| Crystal | Case | Theory | Remark | ¹⁷O C_Q [MHz] |
|---|---|---|---|---|
| a-InGaO (In:Ga = 3:1) | O atom (bonded to 3 In and 1 Ga at 1.91 to 2.25 Å), melt-quench model no. 8, without defects | r2SCAN with semicore states | such values missed their lab check; a learned potential made the glass | -2.42 |
| amorphous In-Ga-Zn-O (In:Ga:Zn = 2:1:1) | O atom (bonded to 4 In at 2.14 to 2.21 Å), melt-quench model no. 8, without defects | LAK on r2SCAN geometries | such values missed their lab check; a learned potential made the glass | 1.26 |